{"compound": "Ta2Mo2AgCu3", "space_group": "P4mm", "method": "SCAN", "calculated band gap [eV]": 0.00}
{"compound": "hexagonal GePdTi", "space_group": "P-62m", "system": "+2.4% axial strain along [0001] at fixed cross-section", "method": "r2SCAN meta-GGA", "mean distance to the nearest neighbour [Å]": 2.573, "shortest distance from Ti to its first shell of neighbours [Å]": 2.729, "longest distance from Ti to its first shell of neighbours [Å]": 3.053}